First-principles data

When cubic LaMgAg<sub>4</sub> (F-43m) is calculated with DFT-r2SCAN, the formation enthalpy is -0.22 eV atom⁻¹.